Simulation summary

At the vdW-DF2 level, the (100) surface of ScIn3GaN5 in Imm2 (6.9 Å film) (remark: doubtful: the cells may differ in a second way, such as a distortion that only some of them made, so their differences needn't come from the stated change) shows an E_vac − E_CBM of 4.9 eV.
According to LDA, the (010) surface of ordered Sc0.6Ga0.4N in Immm, #71 (6.7 Å thick film) has an E_vac − E_CBM of 3.7 eV.
According to r2SCAN, the (100) surface of Ge3O8Zn2 in C2/m, #12 (14.4 Å thick film) has an E_vac − E_CBM of 3.5 eV.
According to HSE06, the (110) surface of Al3CoCu2Hf2Zr in Amm2, #38 (3.7 Å thick film) has an E_vac − E_CBM of 3.8 eV.
According to HSE06, the (11-20) surface of CsS2Sc in P6_3/mmc, #194 (5.7 Å thick film) has an E_vac − E_CBM of 1.7 eV.
According to LDA, the (010) surface of AsIn3S3 in Cm, #8 (10.1 Å thick film) has an E_vac − E_CBM of 4.9 eV.
According to HSE06, the (001) surface of GaInN3Y in P2_1, #4 (10.6 Å thick film) has an E_vac − E_CBM of 2.0 eV.
According to r2SCAN+rVV10, a neutral Se antisite on the Pb site in a sheet of PbSe2Sn (supercell of 36 atoms) (remark: doubtful) has an E_vac − E_CBM of 5.1 eV.
At the HSEsol level, the (001) surface of SrPO3F (strontium monofluorophosphate) in P2_1/c, #14 (3.4 Å thick film) shows an E_vac − E_CBM of 1.4 eV.
At the SG4 level, the (100) surface of ordered Hg0.2Zn0.8Te in Imm2, #44 (8.7 Å thick film) shows an E_vac − E_CBM of 3.6 eV.
At the HSE06 level, the (11-20) surface of BrEu2P in R-3m, #166 (4.2 Å thick film) shows an E_vac − E_CBM of 2.0 eV.
At the PBEsol level, the (10-11) surface of ilmenite-type zinc metastannate (17.5 Å thick film) shows an E_vac − E_CBM of 5.5 eV.